Computed values

- tetragonal PrSbTe in #129, neutral Pr monovacancy (V_Pr), Pr-rich: r2SCAN+rVV10 energy of formation 6.51 eV
- hexagonal InGaO3 in #194, neutral O monovacancy (V_O), 4f site at (1/3, 2/3, 0.09), O-rich limit: r2SCAN energy of formation 4.66 eV
- mullite-type Al5O6(BO3), neutral O monovacancy (V_O), 8b site (0.24, 0.19, 0.48), under O-rich conditions: r2SCAN energy of formation 6.70 eV
- ThCr2Si2-type BaRu2As2, neutral Ru monovacancy (V_Ru), Ru-rich: r2SCAN energy of formation 1.16 eV